Calculated properties

ordered In$_{0.5}$Ga$_{2.5}$S$_4$ (#10) by PET-OMat-S (machine-learned potential) (remark: doubtful: it includes the strain energy of another functional's geometry) -> formation energy from the elements -0.50 eV atom⁻¹
AgB$_2$CuSe$_4$ (#82) by r2SCAN -> formation energy from the elements -0.13 eV atom⁻¹
Ga4Ge4Te3S (Pm) by rev-vdW-DF2 -> formation energy from the elements -0.27 eV atom⁻¹
Co$_3$Ir$_2$NiPd$_2$Si$_4$ (#42) by r2SCAN+rVV10 -> formation energy from the elements -0.44 eV atom⁻¹
Co$_5$Ir$_3$Ru$_4$ (#5) by TM (remark: doubtful: it includes the strain energy of another functional's geometry) -> formation energy from the elements 0.09 eV atom⁻¹
NiCu2Al2 (Cm) by HSE06 (remark: doubtful: it includes the strain energy of another functional's geometry) -> formation energy from the elements -0.33 eV atom⁻¹
AgAuPd$_2$Sn$_4$ (#164) by GAM (remark: doubtful: it includes the strain energy of another functional's geometry) -> formation energy from the elements -0.09 eV atom⁻¹
AgAl$_4$CuNi$_6$ (#139) by r2SCAN -> formation energy from the elements -0.40 eV atom⁻¹
WMoSiGe3 (Cm) by WC (remark: doubtful: it includes the strain energy of another functional's geometry) -> formation energy from the elements -0.16 eV atom⁻¹
Cu$_2$FeNi (#99) by PBEsol -> formation energy from the elements 0.04 eV atom⁻¹
ordered BiSbAs$_{1.5}$P$_{0.5}$ (#8) by MACE-MPA-0 (machine-learned potential) -> formation energy from the elements 0.01 eV atom⁻¹
Nb4CoPtAl6 (P-3m1) by r2SCAN -> formation energy from the elements -0.63 eV atom⁻¹
Ru2Co3Ni (P3m1) by r2SCAN (remark: doubtful: it includes the strain energy of another functional's geometry) -> formation energy from the elements 0.12 eV atom⁻¹
ordered LaP$_{0.5}$As$_{0.5}$ (#123) by PBEsol -> formation energy from the elements -1.54 eV atom⁻¹
Bi$_3$Cs$_4$Na$_4$SbTl$_4$ (#160) by HSE06 -> formation energy from the elements -0.33 eV atom⁻¹
AuBiCs$_3$Rb$_2$Sb (#160) by PBEsol -> formation energy from the elements -0.44 eV atom⁻¹
CsH2PO4 (Fdd2) by HSE06 -> formation energy from the elements -1.96 eV atom⁻¹; vs lab value: CsH2PO4 (P21/m): formation enthalpy -374 kcal/mol (298 K)
Bi$_4$SbY$_5$ (#71) by PBEsol -> formation energy from the elements -1.01 eV atom⁻¹
Bi$_4$O$_3$STe$_2$ (#21) by rMS-RPBEl (remark: doubtful: it includes the strain energy of another functional's geometry) -> formation energy from the elements -0.45 eV atom⁻¹
Mo$_6$Ta (#166) by PET-MAD-S 1.6 (machine-learned potential) -> formation energy from the elements -0.07 eV atom⁻¹
CaAs2 (Pnma) by r2SCAN -> formation energy from the elements -0.87 eV atom⁻¹
rock-salt PoSr by r2SCAN -> formation energy from the elements -1.78 eV atom⁻¹
ordered IrRhZnAl$_{0.5}$In$_{0.5}$ (#111) by r2SCAN -> formation energy from the elements -0.53 eV atom⁻¹
SrZn2In (R3m) by HSE06 (remark: doubtful: it includes the strain energy of another functional's geometry) -> formation energy from the elements -0.24 eV atom⁻¹